crystal & symmetry & system & theory & remark & result \\
\hline
4H-SiC & P63mc & P on C's site next to a vacancy of C, 4H polytype, charge 0, spin 1/2, on the hexagonal site of C and the quasi-cubic site of C, about Cs symmetry, nucleus: Si with 2 C at 1.95 Å, 1 P at 2.26 Å and 1 Si at 2.37 Å, 2.83 Å from the atom with the most spin & r2SCAN on HSE06 geometries & this charge is never the stable one & net spin on the atom (in its Voronoi cell) 0.115 electrons \\
Si-I & - & substitutional Se, charge +1, spin 1/2, about Td symmetry, nucleus: Si with 4 Si at 2.36 Å, 5.83 Å from the atom with the most spin, mean of 12 alike & PBEsol on HSE06 geometries & - & net spin on the atom (in its Voronoi cell) 0.006 electrons \\
monoclinic HfO₂ & - & N in an interstitial position, charge +2, spin 1/2, about C1 symmetry, nucleus: Hf with 7 O at 2.03 to 2.43 Å, 3.28 Å from the atom with the most spin & HSE06 & - & net spin on the atom (in its Voronoi cell) 0.007 electrons; net p spin on the atom (in its PAW sphere) 0.001 electrons; net d spin on the atom (in its PAW sphere) 0.005 electrons \\